Calculated properties

We ran r2SCAN meta-GGA on B2 VRu (space group Pm-3m) and found that its plasma frequency is 6.62 eV, its rms Fermi velocity is 4.83 ×10⁵ m/s, its resistivity times mean free path is 5.81 ×10⁻¹⁶ Ω m² and its spin polarisation of current is 49 %.
When Y3Rh7Pd2 (space group No. 166) is calculated with r2SCAN meta-GGA, the plasma frequency is 3.46 eV, the rms Fermi velocity is 3.27 ×10⁵ m/s, the resistivity times mean free path is 14.5 ×10⁻¹⁶ Ω m², the lowest plasma frequency is 2.73 eV, the highest plasma frequency is 3.78 eV and the resistivity times mean free path along best axis is 13.0 ×10⁻¹⁶ Ω m².
We ran r²SCAN+rVV10 on MgIn12Bi7 (space group No. 148) and found that its plasma frequency is 3.88 eV, its rms Fermi velocity is 6.49 ×10⁵ m/s, its resistivity times mean free path is 22.8 ×10⁻¹⁶ Ω m², its lowest plasma frequency is 3.20 eV, its highest plasma frequency is 4.97 eV and its resistivity times mean free path along best axis is 15.0 ×10⁻¹⁶ Ω m².
We ran r2SCAN meta-GGA on TiMoP2 (space group No. 44) and found that its plasma frequency is 1.62 eV, its rms Fermi velocity is 3.81 ×10⁵ m/s, its resistivity times mean free path is 82.3 ×10⁻¹⁶ Ω m², its lowest plasma frequency is 0.98 eV, its highest plasma frequency is 2.11 eV and its resistivity times mean free path along best axis is 51.0 ×10⁻¹⁶ Ω m².
We ran r2SCAN meta-GGA on CaYPt4In2 (space group No. 187) and found that its plasma frequency is 4.68 eV, its rms Fermi velocity is 6.89 ×10⁵ m/s, its resistivity times mean free path is 16.2 ×10⁻¹⁶ Ω m², its lowest plasma frequency is 3.98 eV, its highest plasma frequency is 4.99 eV and its resistivity times mean free path along best axis is 14.7 ×10⁻¹⁶ Ω m².
We ran r2SCAN meta-GGA on LaYCo2Ga2 (space group No. 164) and found that its plasma frequency is 2.64 eV, its rms Fermi velocity is 2.48 ×10⁵ m/s, its resistivity times mean free path is 19.3 ×10⁻¹⁶ Ω m², its lowest plasma frequency is 2.27 eV, its highest plasma frequency is 2.80 eV and its resistivity times mean free path along best axis is 17.7 ×10⁻¹⁶ Ω m².
When La2Pd4Al3 (space group No. 64) is calculated with r2SCAN meta-GGA, the plasma frequency is 2.39 eV, the rms Fermi velocity is 2.51 ×10⁵ m/s, the resistivity times mean free path is 24.2 ×10⁻¹⁶ Ω m², the lowest plasma frequency is 2.20 eV, the highest plasma frequency is 2.56 eV and the resistivity times mean free path along best axis is 21.4 ×10⁻¹⁶ Ω m².
We ran r2SCAN meta-GGA on ordered Ni2Sb0.5As0.5 (space group No. 74) and found that its plasma frequency is 3.75 eV, its rms Fermi velocity is 3.45 ×10⁵ m/s, its resistivity times mean free path is 12.9 ×10⁻¹⁶ Ω m², its lowest plasma frequency is 2.95 eV, its highest plasma frequency is 4.71 eV and its resistivity times mean free path along best axis is 8.30 ×10⁻¹⁶ Ω m².
When BaMg4In8 (space group No. 139) is calculated with r2SCAN meta-GGA, the plasma frequency is 5.78 eV, the rms Fermi velocity is 9.33 ×10⁵ m/s, the resistivity times mean free path is 14.5 ×10⁻¹⁶ Ω m², the lowest plasma frequency is 5.73 eV, the highest plasma frequency is 5.88 eV and the resistivity times mean free path along best axis is 13.3 ×10⁻¹⁶ Ω m².
We ran r2SCAN meta-GGA on ordered Mg0.75Zn0.25Pd (space group No. 139) and found that its plasma frequency is 7.06 eV, its rms Fermi velocity is 9.87 ×10⁵ m/s, its resistivity times mean free path is 10.1 ×10⁻¹⁶ Ω m², its lowest plasma frequency is 5.54 eV, its highest plasma frequency is 7.71 eV and its resistivity times mean free path along best axis is 8.33 ×10⁻¹⁶ Ω m².
We ran r2SCAN meta-GGA on BaPd2Sn5 (space group No. 71) and found that its plasma frequency is 4.62 eV, its rms Fermi velocity is 7.10 ×10⁵ m/s, its resistivity times mean free path is 17.7 ×10⁻¹⁶ Ω m², its lowest plasma frequency is 3.38 eV, its highest plasma frequency is 5.84 eV and its resistivity times mean free path along best axis is 11.4 ×10⁻¹⁶ Ω m².
We ran r2SCAN meta-GGA on MnRu6Ga5 (space group No. 65) and found that its plasma frequency is 3.55 eV, its rms Fermi velocity is 2.95 ×10⁵ m/s, its resistivity times mean free path is 13.3 ×10⁻¹⁶ Ω m², its lowest plasma frequency is 3.30 eV, its highest plasma frequency is 4.00 eV and its resistivity times mean free path along best axis is 10.5 ×10⁻¹⁶ Ω m².
We ran r2SCAN meta-GGA on Ba4Au3In (space group No. 25) and found that its plasma frequency is 2.84 eV, its rms Fermi velocity is 4.20 ×10⁵ m/s, its resistivity times mean free path is 27.6 ×10⁻¹⁶ Ω m², its lowest plasma frequency is 1.53 eV, its highest plasma frequency is 3.51 eV and its resistivity times mean free path along best axis is 18.4 ×10⁻¹⁶ Ω m².
When YPd3O6 (space group No. 65) is calculated with r2SCAN meta-GGA, the plasma frequency is 1.75 eV, the rms Fermi velocity is 3.17 ×10⁵ m/s, the resistivity times mean free path is 58.6 ×10⁻¹⁶ Ω m², the lowest plasma frequency is 0.44 eV, the highest plasma frequency is 2.91 eV and the resistivity times mean free path along best axis is 21.8 ×10⁻¹⁶ Ω m².
We ran r2SCAN meta-GGA on La3Rh2PdSn3 (space group No. 189) and found that its plasma frequency is 2.95 eV, its rms Fermi velocity is 3.97 ×10⁵ m/s, its resistivity times mean free path is 24.3 ×10⁻¹⁶ Ω m², its lowest plasma frequency is 2.41 eV, its highest plasma frequency is 3.82 eV and its resistivity times mean free path along best axis is 15.3 ×10⁻¹⁶ Ω m².
When Y5TeSe5 (space group No. 12) is calculated with r²SCAN+rVV10, the plasma frequency is 3.98 eV, the rms Fermi velocity is 6.88 ×10⁵ m/s, the resistivity times mean free path is 22.3 ×10⁻¹⁶ Ω m², the lowest plasma frequency is 3.16 eV, the highest plasma frequency is 4.50 eV and the resistivity times mean free path along best axis is 18.6 ×10⁻¹⁶ Ω m².
We ran r2SCAN meta-GGA on Ba3RhIn2 (space group No. 15) and found that its plasma frequency is 2.09 eV, its rms Fermi velocity is 3.21 ×10⁵ m/s, its resistivity times mean free path is 38.8 ×10⁻¹⁶ Ω m², its lowest plasma frequency is 1.24 eV, its highest plasma frequency is 2.94 eV and its resistivity times mean free path along best axis is 22.2 ×10⁻¹⁶ Ω m².
When AgMnI4 (space group No. 82) is calculated with r²SCAN+U+rVV10, the plasma frequency is 1.95 eV, the rms Fermi velocity is 2.73 ×10⁵ m/s, the resistivity times mean free path is 40.5 ×10⁻¹⁶ Ω m², the lowest plasma frequency is 1.85 eV, the highest plasma frequency is 1.99 eV and the resistivity times mean free path along best axis is 38.3 ×10⁻¹⁶ Ω m².
We ran r2SCAN meta-GGA on Sr2Pd3AgAl4 (space group No. 115) and found that its plasma frequency is 4.80 eV, its rms Fermi velocity is 5.83 ×10⁵ m/s, its resistivity times mean free path is 13.5 ×10⁻¹⁶ Ω m², its lowest plasma frequency is 3.95 eV, its highest plasma frequency is 5.17 eV and its resistivity times mean free path along best axis is 11.2 ×10⁻¹⁶ Ω m².
When Au8ZnIn2 (space group No. 71) is calculated with r2SCAN meta-GGA, the plasma frequency is 6.93 eV, the rms Fermi velocity is 11.3 ×10⁵ m/s, the resistivity times mean free path is 12.0 ×10⁻¹⁶ Ω m², the lowest plasma frequency is 5.94 eV, the highest plasma frequency is 7.74 eV and the resistivity times mean free path along best axis is 9.81 ×10⁻¹⁶ Ω m².
When Cu3Au (space group No. 59) is calculated with r2SCAN meta-GGA, the plasma frequency is 7.81 eV, the rms Fermi velocity is 10.1 ×10⁵ m/s, the resistivity times mean free path is 8.48 ×10⁻¹⁶ Ω m², the lowest plasma frequency is 7.12 eV, the highest plasma frequency is 8.27 eV and the resistivity times mean free path along best axis is 7.96 ×10⁻¹⁶ Ω m².
When Y3Pd2PtSn3 (space group P-62m) is calculated with r2SCAN meta-GGA, the plasma frequency is 2.77 eV, the rms Fermi velocity is 4.42 ×10⁵ m/s, the resistivity times mean free path is 29.3 ×10⁻¹⁶ Ω m², the lowest plasma frequency is 2.22 eV, the highest plasma frequency is 3.64 eV and the resistivity times mean free path along best axis is 16.6 ×10⁻¹⁶ Ω m².
We ran r2SCAN meta-GGA on Sr2PdPt4Si3 (space group P-4m2) and found that its plasma frequency is 4.46 eV, its rms Fermi velocity is 5.37 ×10⁵ m/s, its resistivity times mean free path is 13.7 ×10⁻¹⁶ Ω m², its lowest plasma frequency is 2.99 eV, its highest plasma frequency is 5.04 eV and its resistivity times mean free path along best axis is 11.1 ×10⁻¹⁶ Ω m².
When Ba(BF4)3 (space group No. 176) is calculated with r2SCAN meta-GGA, the plasma frequency is 0.18 eV, the rms Fermi velocity is 0.14 ×10⁵ m/s, the resistivity times mean free path is 226 ×10⁻¹⁶ Ω m², the lowest plasma frequency is 0.14 eV, the highest plasma frequency is 0.25 eV and the resistivity times mean free path along best axis is 124 ×10⁻¹⁶ Ω m².
When PdPt3Ge2 (space group No. 26) is calculated with r2SCAN meta-GGA, the plasma frequency is 3.83 eV, the rms Fermi velocity is 7.16 ×10⁵ m/s, the resistivity times mean free path is 24.7 ×10⁻¹⁶ Ω m², the lowest plasma frequency is 2.82 eV, the highest plasma frequency is 4.49 eV and the resistivity times mean free path along best axis is 18.2 ×10⁻¹⁶ Ω m².
When Ni2P (space group P-62m) is calculated with r2SCAN meta-GGA, the plasma frequency is 3.77 eV, the rms Fermi velocity is 3.01 ×10⁵ m/s, the resistivity times mean free path is 12.3 ×10⁻¹⁶ Ω m², the lowest plasma frequency is 3.53 eV, the highest plasma frequency is 3.88 eV and the resistivity times mean free path along best axis is 11.8 ×10⁻¹⁶ Ω m².
When ZrCuZn (space group P63/mmc) is calculated with r2SCAN meta-GGA, the plasma frequency is 4.80 eV, the rms Fermi velocity is 5.06 ×10⁵ m/s, the resistivity times mean free path is 11.3 ×10⁻¹⁶ Ω m², the lowest plasma frequency is 3.09 eV, the highest plasma frequency is 7.08 eV and the resistivity times mean free path along best axis is 5.47 ×10⁻¹⁶ Ω m².
When LaMgCuIn (space group No. 216) is calculated with r2SCAN meta-GGA, the plasma frequency is 4.76 eV, the rms Fermi velocity is 7.12 ×10⁵ m/s and the resistivity times mean free path is 15.6 ×10⁻¹⁶ Ω m².
We ran r2SCAN meta-GGA on BaPt2AlSn (space group No. 11) and found that its plasma frequency is 3.90 eV, its rms Fermi velocity is 4.64 ×10⁵ m/s, its resistivity times mean free path is 16.0 ×10⁻¹⁶ Ω m², its lowest plasma frequency is 3.20 eV, its highest plasma frequency is 4.59 eV and its resistivity times mean free path along best axis is 11.4 ×10⁻¹⁶ Ω m².
When Gd2Ru2Ir3B4 (space group No. 69) is calculated with r2SCAN meta-GGA, the plasma frequency is 2.97 eV, the rms Fermi velocity is 3.09 ×10⁵ m/s, the resistivity times mean free path is 19.9 ×10⁻¹⁶ Ω m², the lowest plasma frequency is 2.82 eV, the highest plasma frequency is 3.21 eV and the resistivity times mean free path along best axis is 19.5 ×10⁻¹⁶ Ω m².
When Y2CTe (space group No. 194) is calculated with r2SCAN meta-GGA, the plasma frequency is 1.39 eV, the rms Fermi velocity is 4.31 ×10⁵ m/s, the resistivity times mean free path is 115 ×10⁻¹⁶ Ω m², the lowest plasma frequency is 1.02 eV, the highest plasma frequency is 1.54 eV and the resistivity times mean free path along best axis is 96.1 ×10⁻¹⁶ Ω m².
When Ca2AlTiO6 (space group No. 14) is calculated with r2SCAN meta-GGA, the plasma frequency is 1.75 eV, the rms Fermi velocity is 1.77 ×10⁵ m/s, the resistivity times mean free path is 30.7 ×10⁻¹⁶ Ω m², the lowest plasma frequency is 1.71 eV, the highest plasma frequency is 1.81 eV and the resistivity times mean free path along best axis is 27.6 ×10⁻¹⁶ Ω m².